Formula, Space group, System, Method, Remark, Result
TiGe2 (titanium digermanide), -, "(0001)-oriented film, t ≈ 11 Å, outermost Ti atoms replaced with Ta", PBEsol, -, work function Φ 4.29 eV
Zr3TaPt2Ge4, Cm, -, PBEsol, doubtful: the cell and its end members may not have kept one structure, mixing enthalpy with respect to C2/m Zr2PtGe2 and C2/m Ta2PtGe2 15.09 meV per atom
Ca3Ni8In, "R3m, No. 160", -, r2SCAN, -, density of states within about 0.4 eV of the Fermi energy 0.793 states/eV per atom
CsRbTeF6, "P3, No. 143", "neutral F_i center, 27-atom supercell", r2SCAN, -, theoretical widest band gap in the vicinity of the Fermi level 4.006 eV; theoretical energy gap between occupied and unoccupied states 0.758 eV